Q: What does GGA-PBE give for Pb2SnTiO6 [I4/m]?
A: The energy of formation is -1.84 eV/atom.